crystal & system & theory & remark & Bader charge on C in the ground state [e] & Q_Bader of C (final state, incl. core-hole charge) [e] & adsorbate Bader electron gain in the core-hole state (overstates charge transfer) \\
\hline
bare β-Si3N4 (10-10) surface & C atom (bonded to 3 H and C; C-C 1.52 Å) of intact adsorbed ZnEt2, adsorbed at a surface density of 0.76 × 10¹⁴ per cm² & r2SCAN on r2SCAN+rVV10 geometries & at best metastable, as a reacted form is lower & 0.01 & -1.10 & 0.15 \\